Calculated properties

Task: estimate the r²SCAN result for BeCa2La2N4 (space group I4/mmm).
Answer: density 4.71 g/cm³, energy above competing phases 21 meV/atom and cohesive energy 5.18 eV/atom

Q: What does r²SCAN give for AgAl3Te5 (space group Cc) (without spin polarization)?
A: The density is 4.82 g/cm³ and the cohesive energy is 3.28 eV/atom.

Q: What does r²SCAN give for CdNa2Se2 (space group Ibam)?
A: The density is 4.00 g/cm³, the energy above competing phases is 35 meV/atom and the cohesive energy is 2.71 eV/atom.

Q: What does r²SCAN+U give for BrClV (space group I4_1md)?
A: The density is 3.75 g/cm³ and the energy above competing phases is 10 meV/atom.

Task: estimate the r²SCAN result for stannite CuInMn2Se4.
Answer: density 5.08 g/cm³, energy above competing phases 5 meV/atom and cohesive energy 3.60 eV/atom

Task: estimate the r²SCAN+rVV10 result for Li4O3Rb2 (space group C2/m).
Answer: density 3.03 g/cm³ and cohesive energy 3.46 eV/atom

Q: What does r²SCAN give for GeNa2O6Ru (space group C2/c)?
A: The density is 4.42 g/cm³, the energy above competing phases is 60 meV/atom and the cohesive energy is 4.45 eV/atom.

Task: estimate the r²SCAN result for DyPd2Si (space group Pnma).
Answer: density 9.61 g/cm³, energy above competing phases -8 meV/atom and states at Fermi level 0.34 per eV per atom

Q: What does r²SCAN give for tetraarsenic trisulfide (space group R3)?
A: The density is 3.83 g/cm³, the energy above competing phases is 74 meV/atom and the cohesive energy is 2.98 eV/atom.
When As4S3 (dimorphite, Pnma) is measured, the density is 3.58 g/cm³.

Q: What does r²SCAN give for B6Ba2BeO12 (space group I-42m)?
A: The density is 3.10 g/cm³, the energy above competing phases is 160 meV/atom and the cohesive energy is 6.47 eV/atom.

Task: estimate the PBEsol result for LiO2Y (space group P2_1/c).
Answer: density 4.92 g/cm³
As measured, LiO2Y (phase not stated) has a density of 4.12 g/cm³.

Task: estimate the r²SCAN+U result for F13Mn2Rb3Sb2 (space group C2/m).
Answer: density 4.31 g/cm³ and energy above competing phases 46 meV/atom